formula	symmetry	system	theory	remark	result
SiGe (F-43m) with Cd on 3.12% of the Ge sites (7.3×10²⁰ cm⁻³)	-	ordered alloy, periodic array of neutral dopants, at the undoped r2SCAN lattice, no spin-orbit coupling	HSE06 on r2SCAN geometries	not checked against measurements; its carriers are neither clearly free nor bound; the valence band edge is ill-defined	calculated VBM-referenced mean energy of the in-gap impurity band (IB) for minority spin 0.36 eV; calculated onset of the impurity band in the gap (minority spin, VBM set to zero) 0.18 eV; calculated in-gap IB maximum, E_max − E_v (minority spin) 0.58 eV; in-gap impurity band (IB) occupancy for minority spin 0.0 %; in-gap IB weight on Cd (minority spin, ↓) 15 %; weight on the first coordination shell of Cd of the minority-spin impurity band (IB) within the bandgap 25 %
single H trapped at an O vacancy in amorphous In–Ge–O with an In:Ge cation ratio of 5:1	-	averaged over sites	HSE06 + transition-state theory with r2SCAN prefactors	a learned potential made the glass; not checked against measurements; in r2SCAN it would probably ionise first at some sites	log10 of the rate in Hz at 100 °C for the lowest-barrier hop that takes H off a metal and into a hydroxyl, charge +1 -0.2; log10 of the rate in Hz at 250 °C for the lowest-barrier hop that takes H off a metal and into a hydroxyl, charge +1 3.6; log10 of the rate in Hz at 400 °C for the lowest-barrier hop that takes H off a metal and into a hydroxyl, charge +1 5.8
an α-In2Se3-type monolayer of Ga2SeTe2 (Te-Ga-Se-Ga-Te from the bottom)	-	relaxed from a polar start, fourfold metal below and sixfold above	DFT (LDA)	not checked against measurements; another form is lower than the polar one	VBM relative to the vacuum level above -5.514 eV; E_CBM w.r.t. the vacuum above the top surface -5.014 eV
Pca2₁ Hf₀.₇₅Zr₀.₂₅O₂ with 6.25% Ga on cation sites, compensated by vacancies on 1.56% of O sites	-	σ = 0, Hf₂₃Zr₇Ga₂O₆₃ SQS (one configuration), homogeneous P reversal through Pbcm, O anions traversing the metal planes	r2SCAN+rVV10	this method missed its lab check; real films switch at far lower fields	forward-switching intrinsic E_c, from the steepest gradient of the energy–polarization path 16.7 MV/cm; intrinsic coercive field from max. dE/dP along the path, backward switching 15.6 MV/cm
Sc(iPr)Cl₂ + e⁻ → ScCl₂ + (CH3)2CH⁻ (gas phase)	-	-	ωB97M-V//ωB97X-D3(BJ)	not checked against measurements; unsure, as CCSD(T) disagrees	thermodynamic energy threshold E_thr at 0 K 2.94 eV
reaction CH3OH* → CH3* + OH* on Rh(111) precovered with 1.9 (MeCp) per nm²	-	supercell area of 1.57 nm²	harmonic transition-state theory on optB88-vdW//rev-vdW-DF2	the same calculation in rev-vdW-DF2 missed its lab check on clean surfaces' barriers	log10 of the forward rate constant in s⁻¹ at 200 °C -8.3; log10 of the forward rate constant in s⁻¹ at 300 °C -4.8; log10 of the forward rate constant in s⁻¹ at 400 °C -2.3; log10 k_b (s⁻¹ per site, unit coverages) at 300 °C -6.2; base-10 logarithm of the reaction probability per incident gas molecule at 300 °C, if not blocked by the layer -14.8
subsurface interstitial Cl under the Co/Si-terminated CoSi2(110) surface	-	1.2 Cl atoms/nm², most stable site 2.15 to 4.3 Å deep	RPBE on rescaled rev-vdW-DF2 geometries	the same calculation in rev-vdW-DF2 missed its lab check on pure metals; metastable, as a structure with a displaced host atom lies over 1 eV lower	E_abs of Cl (gas ref. HCl − 0.5 H₂, exothermic negative) 5.24 eV; relative energy vs. surface Cl 5.90 eV
Ir(111)-(2×2)-O (fcc hollow, 1/4 ML)	-	band of the bend of CH bonded to two C and Pt (mixed with the C-C stretch of CH bonded to two C and Pt; the highest in wavenumber of 6 such; one mode per cell) at the reacting site after the step Pt(MeCp)Me3 → C9H15Pt* + H* (Pt(MeCp)Me3 dissociates at a C-H bond of the ring's methyl), 1.0 nm² surface cell	DFT-PBEsol	not checked against measurements; the product may have lower forms	IR band intensity per simulation cell (electric field along the surface normal) 0.4 km/mol
monoclinic ZrO2	P21/c	Al on Zr's site next to a vacancy of O, charge +2, spin 1/2, on the O site with 3 Zr at a mean 2.09 Å, about C1 symmetry, nucleus: Al with 5 O at 1.85 to 1.91 Å, part of the defect, 1.86 Å from the atom with the most spin	DD-PBE0 on HSE06 geometries	the isotropic part lacks core polarization	isotropic hyperfine parameter a for ²⁷Al -28.3 MHz; b(²⁷Al) = (A_∥ − A_iso)/2 1.27 MHz
cubic diamond (carbon)	-	iron interstitial, q = -2	r2SCAN + T-matrix	not checked against measurements	frequency of the lowest phonon-scattering resonance, sharp or broad, determined from scattering phase shifts 8.2 THz
hydroxylated monoclinic HfO2(-111), with 2.3 terminal OH and 2.3 bridging OH per nm²	-	band of the umbrella of CH3 bonded to C (mixed with the bend of CH bonded to two C and Ru; C-C stretch of CH bonded to two C and Ru; one mode per cell) at the reacting site after the step O-H* + Ru(EtCp)(dmpd) → O-Ru(EtCp)* + Hdmpd (dmpd = 2,4-dimethylpentadienyl), 1.3 nm² cell	r2SCAN+rVV10	such values missed their lab check in r2SCAN+rVV10; the product may have lower forms	vibrational frequency in the harmonic approximation 1386 cm^-1
ligand redistribution SiH₃N(CH₃)₂(g) + SnCl₄(g) → SiH₂ClN(CH₃)₂(g) + SnHCl₃(g)	-	-	ωB97X-D3(BJ)	-	d(Si-H) for the reacting bond of reactant 1 1.49 Å; Mayer bond order (MBO) of the reactive Si–H bond in the first reactant 0.95; Hirshfeld charge q_Si in reactant 1 0.34 e; bond distance d(Sn–Cl) (reactant 2, reacting bond) 2.28 Å; Sn-Cl Mayer BO (reacting bond, reactant 2) 1.04; Hirshfeld charge on Sn in the second reactant 0.56 e
SiO2 on Si(001)	-	O atom (bonded to 2 Si at 1.59 to 1.65 Å with an angle of 168°; 3.1 Å from the defect's centre; 1.0 Å into the Si from the interface) at a Si dangling bond (backed by three Si, a model of the Pb1 centre) with added O (charge +1; 0.8 Å into the Si from the interface) in a stack	PBEsol ΔSCF on HSE06 geometries	atoms' shifts narrowly missed their lab check; one small model of the interface; the defect has rebonded away from its first site; a final state kept from drawing electrons into an empty level	defect-induced shift in the O 1s binding energy of the same atom 0.54 eV; initial-state term of ΔE_B(O 1s) relative to the same atom in the defect-free model 0.63 eV; final-state contribution to the O 1s core-level shift relative to the same atom without the defect -0.09 eV
BiSbTe₃	P2/m	zinc interstitial, ordered phase of the alloy	DD-RSH-CAM	-	d_min(Zn–Te), q = +2 2.59 Å; d_min(Zn–Sb), q = 0 2.65 Å
interstitial fluorine just below the tungsten (110) surface	-	6 F* per cell, areal density 10.5 nm⁻², weakest-binding one moved to its minimum-energy site in the first 2.15 Å under the surface, other F* staying adsorbed	rev-vdW-DF2	-	maximal host-lattice displacement u_max produced jointly by all F atoms in the cell 0.70 Å; total strain energy of the substrate in the simulation cell, arising from all its F atoms 3.52 eV
C dangling bond backed by three Si near the nitrided SiO₂/4H-SiC interface on the polar faces	-	0.9 Å into the 4H-SiC from interface 2, the C face, (000-1), of 4H-SiC against nitrided SiO2, total charge 0, reaction: C-H + H′2 → C-H′ + HH′	DFT-HSE06	one path at one site in one model; this method missed its lab check	E_a (forward) 2.54 eV; reverse activation energy 2.54 eV; energy change of the reaction (products minus reactants) 0.00 eV
4H-SiC	P63mc	C on Si's site next to a vacancy of Si, on the hexagonal site of Si and the hexagonal site of Si, net spin 1 μB at charge +1 and 0 μB at charge 0	r2SCAN + one-dimensional multiphonon theory with HSE06 coupling	the same atoms are lower as another defect; may be a broken-symmetry spin state; the spin is unsure; such values missed their lab check badly, and real capture can be far faster	direct multiphonon-emission cross section for valence-band hole capture at 300 K, q = 0 1.3e-15 cm²
Ga-Zn-O in the amorphous phase (Ga:Zn at. ratio 1:1)	-	O atom (bonded to 1 Ga and 3 Zn; 3.62 Å from the defect) at interstitial H (charge -1; as a hydroxyl; nearest metals Ga at 2.5 Å, Zn at 2.6 Å, Zn at 2.8 Å, Zn at 2.8 Å and Ga at 3.1 Å)	DFT-r2SCAN	not checked against measurements; a learned potential made the glass; metals trap two of the electrons; includes a lasting rearrangement of the glass; without the cell's charged background, about 0.2 eV higher per unit of positive charge; with the core hole its sign may differ	initial-state oxygen 1s core-electron binding energy minus its mean value in the film without defects 0.49 eV; O 1s BE shift (initial state only, same atom, defective minus pristine) 0.11 eV
amorphous In-Zn oxide (In:Zn = 1:2)	-	O atom (bonded to 2 In and 2 Zn; 2.72 Å from the defect) at interstitial H (charge +1; as a hydroxyl; nearest metals Zn at 2.5 Å, In at 2.6 Å, Zn at 2.6 Å, Zn at 2.6 Å and In at 3.0 Å)	DFT-r2SCAN	not checked against measurements; a learned potential made the glass; includes a lasting rearrangement of the glass; without the cell's charged background, about 0.2 eV higher per unit of positive charge; with the core hole its sign may differ	initial-state oxygen 1s core-electron binding energy minus its mean value in the film without defects -0.10 eV; O 1s BE shift (initial state only, same atom, defective minus pristine) -0.21 eV
α-aluminium oxide	-	copper interstitial complexed with nitrogen at the oxygen position, charge +2, spin 1, about C1 symmetry, nucleus: N with 4 Al at 1.90 to 2.03 Å and 1 Cu at 1.94 Å, part of the defect, 1.94 Å from the atom with the most spin	DD-PBE0 on HSE06 geometries	-	isotropic hyperfine parameter A_iso of ¹⁴N 6.20 MHz; dipolar hyperfine coupling T of ¹⁴N (A∥ = A_iso + 2T) 12.4 MHz; C_Q(¹⁴N) 4.40 MHz; N↑ − N↓ in the atom's Voronoi cell 0.468 electrons
added Bi atom in a-Ru₇₂B₂₈	-	inserted into the largest voids, then relaxed, average over sites	DFT-r2SCAN	not checked against measurements; a learned potential made the glass; some hops end in hardly any well	E_sol at the saddle point of the easiest hop, referenced to bulk Bi 4.95 eV
amorphous GeS2	-	reaction Ge-S + HCl → Ge-Cl + H-S of one molecule with one Ge-S bond, at one 2.27 Å bond picked as typical, with the attacked Ge bonded to 4 S, and the leaving S to 2 Ge at an angle of 82° to the bond	r2SCAN+rVV10	a learned potential made the glass	calculated band gap at Γ of the host cell before the molecule is added 1.73 eV; calculated zone-centre energy gap of the cell before the neighbouring molecule reacts 1.76 eV; calculated supercell band gap at Γ in the product state 1.69 eV
reaction Ru(cod)(CO)3* → Ru(cod)(CO)2* + CO* on Ru(0001) precovered with 7.5 NH per nm²	-	1.59 nm² cell, cod: 1,5-cyclooctadiene	harmonic transition-state theory on optB88-vdW//rev-vdW-DF2	the same calculation in rev-vdW-DF2 missed its lab check on clean surfaces' barriers; it may split as it lands; the layer has a lower arrangement that the search missed; may be too fast, as any rise to the separated fragments isn't counted	log10 of the forward rate constant in s⁻¹ at 200 °C 12.5; log10 of the forward rate constant in s⁻¹ at 300 °C 12.5; log10 of the forward rate constant in s⁻¹ at 400 °C 12.6
TaN(001)/a-HfO₂/TaN(001) (+4.8 O/nm²)	-	Ta atom (bonded to 5 N at 2.21 to 2.26 Å and 1 Ta at 2.87 Å; 3.0 Å from the defect's centre; 2.1 Å into the electrode from the electrode's outer plane) at O on N's site (0.9 Å outside the electrode's outer plane) in a stack	DFT-r2SCAN	one small model of the interface; the stack has a lower, rebuilt form	q_Bader(Ta) in the ground state 1.44 e